Computed values

Ge4Se3S [P-1], As on Ge's site, an ordered alloy, on the 2i site with 1 S + 2 Se neighbours at a mean 2.53 Å, in the growth that favours it most, with chemical potentials relative to the elements of -0.16 eV for As and 0 eV for Ge
functional: r2SCAN+rVV10 with HSE06 band edges
remark: not checked against measurements
defect formation energy of the +1 charge state for E$_F$ at the valence band edge: 0.34 eV
defect formation energy of the 0 charge state for E$_F$ at the valence band edge: 1.38 eV
defect formation energy of the -1 charge state for E$_F$ at the valence band edge: 2.10 eV
energy of defect formation with the Fermi level at the gap centre: 1.07 eV

h-BN, interstitial arsenic atom (As$_\text{i}$), atoms exchanged with reservoirs of the pure elements
functional: HSE
remark: a lower state may be missing; not checked against measurements
defect formation energy of the -1 charge state for E$_F$ at the valence band edge: 9.40 eV
defect formation energy of the -2 charge state for E$_F$ at the valence band edge: 14.39 eV

In4AsP3 [P-43m], Si on P's site, an ordered alloy, in the growth that favours it most, with chemical potentials relative to the elements of 0 eV for Si and -0.7 eV for P
functional: r2SCAN+rVV10 with HSE06 band edges
remark: the defect may not keep this charge in a larger cell; not checked against measurements
defect formation energy of the +1 charge state for E$_F$ at the valence band edge: 1.82 eV

α-BeO, interstitial silicon atom (Si$_\text{i}$), atoms exchanged with reservoirs of the pure elements
functional: HSE
remark: a lower state may be missing; not checked against measurements
defect formation energy of the -2 charge state for E$_F$ at the valence band edge: 26.52 eV

beta-Ga$_2$O$_3$ [C2/m], interstitial nickel atom (Ni$_\text{i}$), atoms exchanged with reservoirs of the pure elements
functional: HSE
remark: a lower state may be missing; a hybrid suits this metal reservoir poorly; not checked against measurements
defect formation energy of the 0 charge state for E$_F$ at the valence band edge: 3.18 eV

4H-SiC, rhodium dopant on a carbon site (Rh$_\text{C}$), substitutional 2a site bonded to 4 Si, mean bond length at the site 1.89 Å, chemical-potential limit that minimises the formation energy, μ_Rh − μ_Rh(elemental) = -1.1 eV, μ_C − μ_C(elemental) = 0 eV
functional: r2SCAN with HSE06 band edges
remark: not converged with the cell's size; not checked against measurements
defect formation energy of the +1 charge state for E$_F$ at the valence band edge: 3.08 eV
defect formation energy of the -1 charge state for E$_F$ at the valence band edge: 8.30 eV

ferroelectric LiTaO3 [R3c], interstitial Mo, in the growth that favours it most, with chemical potentials relative to the elements of 0 eV for Mo
functional: r2SCAN with HSE06 band edges
remark: a lower state may be missing; not checked against measurements
defect formation energy of the +1 charge state for E$_F$ at the valence band edge: -0.09 eV
defect formation energy of the 0 charge state for E$_F$ at the valence band edge: 4.17 eV

ferroelectric orthorhombic ZrO$_2$, germanium dopant on a zirconium site (Ge$_\text{Zr}$), growth conditions chosen to minimise the dopant's formation energy, chemical potentials of -3.51 eV (Ge) and -8.99 eV (Zr) referenced to the elements
functional: r2SCAN with HSE06 band edges + a polaron self-interaction correction
remark: not checked against measurements
defect formation energy of the +1 charge state for E$_F$ at the valence band edge: 0.57 eV